Calculated properties

* gamma-Ti<sub>3</sub>O<sub>5</sub>, substitutional Si on the O site (SiO) (site 1 of 3), 1 in every 20 substituted: GFN1-xTB (tight binding) D(E) averaged from about 0.4 eV below to about 0.4 eV above E<sub>F</sub> 1.584 states/eV per atom
* Li2ZrO3 [Cmmm], (010) surface, 9.5 Å film: HSE06 hybrid DFT electron affinity 1.66 eV
* CaScZn4 [F-43m], Hf substituting for Sc, 1 in 4: vdW-DF (remark: doubtful: it includes the strain energy of another functional's geometry) energy of substitution 0.91 eV
* Sb<sub>2</sub>SeTe<sub>2</sub> [P-1, no. 2], sheet, 2-layer: rVV10 electron affinity 4.79 eV
* Ta6Ir5Ru3Al2 [I4mm]: optB86b-vdW (remark: doubtful: it includes the strain energy of another functional's geometry) alloy formation enthalpy from the P4/mmm parent compounds Ta<sub>3</sub>Ru<sub>4</sub>Al and Ta<sub>3</sub>Ir<sub>4</sub>Al 32.10 meV atom⁻¹
* Ni<sub>3</sub>Fe<sub>2</sub>Mn [C2/m, no. 12]: DFT-LDA D(E) averaged from about 0.2 eV below to about 0.2 eV above E<sub>F</sub> 1.375 states/eV per atom, spin polarization near the Fermi level -34.93 %, largest local magnetic moment (spin contribution) 2.862 Bohr magnetons
* Nb<sub>3</sub>Ta<sub>4</sub>N<sub>7</sub> [P-6m2, no. 187]: MACE-MPA-0 (machine-learned potential) bulk elastic modulus 402 GPa
* BaZnSe2 [P42/m], (101) surface, 12.8 Å film: HSE03+SOC calculated minimum vertical band gap 2.731 eV
* YPt2Cu [P4/mmm], neutral Cu vacancy, 32-atom cell: r2SCAN+SOC D(E) averaged from about 0.4 eV below to about 0.4 eV above E<sub>F</sub> 0.200 states/eV per atom
* Cr<sub>5</sub>MgSe<sub>8</sub> [F-43m, no. 216]: r2SCAN meta-GGA heat of formation -0.90 eV atom⁻¹
* PbCs<sub>2</sub>Cl<sub>2</sub>At<sub>2</sub> [I4/mmm, no. 139], neutral interstitial H (H<sub>i</sub>), 35-atom supercell: HSE06+SOC net spin magnetic moment per cell 0.983 Bohr magnetons, largest orbital moment magnitude on any atom 0.012 Bohr magnetons
* GaCuZr [F-43m, no. 216], substitutional Ti on the Zr site (TiZr), 1 in every 8 substituted: r2SCAN+SOC D(E) averaged from about 0.4 eV below to about 0.4 eV above E<sub>F</sub> 0.204 states/eV per atom
* PdRh [P-3m1, no. 164], (0001)-oriented surface, 8.9 Å thick film: DFT (PBEsol) E<sub>vac</sub> − E<sub>F</sub> 5.24 eV
* SrMg2PtSi [I4mm], Ag substituting for Pt, 1 in 5: AM05 D(E) averaged from about 0.4 eV below to about 0.4 eV above E<sub>F</sub> 0.433 states/eV per atom
* Au3Ag2 [I4/mmm], (110) surface, 8.1 Å film: PET-OMat-S (machine-learned potential) specific surface energy 0.84 J/m2
* Ga<sub>9</sub>Zr<sub>2</sub>Y [P4/mmm, no. 123]: optB88-vdW (remark: doubtful) D(E) averaged from about 0.4 eV below to about 0.4 eV above E<sub>F</sub> 0.379 states/eV per atom
* BiAuMgTe<sub>3</sub> [P2<sub>1</sub>/m, no. 11], (110)-oriented surface, 7.8 Å thick film: DFT (PBEsol) electron affinity 3.95 eV
* pyrite-type SnN<sub>2</sub>, (001)-oriented surface, 12.7 Å thick film: r2SCAN meta-GGA specific surface energy 1.65 J/m2
* alpha-V2O5 [Pmmn], P substituting for O (2-fold site), 1 in 20: HSE06 hybrid DFT calculated energy of the lowest unoccupied state relative to the highest occupied state 0.750 eV, net spin magnetic moment per cell 3 Bohr magnetons, largest local magnetic moment (spin contribution) 0.715 Bohr magnetons
* ZnCdSiO<sub>4</sub> [P2/m, no. 10]: SevenNet-0+D3(BJ) (machine-learned potential) Voigt–Reuss–Hill shear modulus 55.96 GPa, VRH-averaged elastic modulus E 151.8 GPa, Voigt-Reuss-Hill Poisson ratio ν<sub>VRH</sub> 0.357, longitudinal wave velocity of the polycrystalline aggregate 6.290 km s⁻¹, speed of sound (shear waves, polycrystal) 2.969 km s⁻¹, θ<sub>D</sub> from elastic constants 460.4 K
* HfGe<sub>2</sub> [P6<sub>2</sub>22, no. 180], (0001)-oriented surface, 21.0 Å thick film: HSEsol (remark: doubtful: it includes the strain energy of another functional's geometry) specific surface energy 1.90 J/m2
* GaPt<sub>8</sub> [I4/mmm, no. 139], (110)-oriented surface, 11.7 Å thick film: r2SCAN+SOC E<sub>vac</sub> − E<sub>F</sub> 5.51 eV
* CrAgSrSe<sub>3</sub> [P2<sub>1</sub>/m, no. 11], neutral Se antisite on the Ag site (SeAg), 24-site supercell, all Δμ = 0 relative to the elemental phases: DFT (PBEsol) formation energy 1.46 eV
* Bi<sub>4</sub>Au<sub>2</sub>Ba [P4<sub>2</sub>/mnm, no. 136]: MACE-MPA-0 (machine-learned potential) heat of formation -0.34 eV atom⁻¹
* Al<sub>2</sub>Ag<sub>2</sub>Sr [P4/nmm, no. 129], (110)-oriented surface, 8.8 Å thick film: r2SCAN meta-GGA E<sub>vac</sub> − E<sub>F</sub> 3.73 eV
* Ag2SiTe3 [Cmc21]: r2SCAN meta-GGA hole effective mass m<sub>h</sub>* harmonically averaged over directions 0.520 m_0
* Mo<sub>3</sub>CP [Cmcm, no. 63]: TM calculated band gap 0.00 eV
* Bi<sub>2</sub>RhY [P4/nmm, no. 129], (100)-oriented surface, 6.8 Å thick film: HSE06 hybrid DFT (remark: doubtful) calculated band gap 0.21 eV
* PbI<sub>2</sub> [P3m1, no. 156], sheet, 4-layer: r2SCAN+rVV10 ⟨d<sub>NN</sub>⟩ 3.236 Å, separation of the outermost nuclei along the surface normal 24.89 Å, avg. interlayer spacing 7.044 Å
* rock-salt SrS, (110)-oriented surface, 8.4 Å thick film: HSE06 hybrid DFT calculated minimum vertical band gap 3.116 eV; vs measured: bulk SrS (NaCl type, Fm-3m): smallest direct gap = 4.83 eV (single crystal, 2 K, direct gap at X point)
* Ga<sub>2</sub>NAs [Pm, no. 6], substitutional P on the N site (PN) (site 3 of 3), 1 in every 6 substituted: DFT-LDA D(E) averaged from about 0.4 eV below to about 0.4 eV above E<sub>F</sub> 0.098 states/eV per atom
* Pd<sub>3</sub>Ca<sub>2</sub>Sb<sub>2</sub> [C2/m, no. 12], (100)-oriented surface, 9.9 Å thick film: optB88-vdW calculated band gap 0.00 eV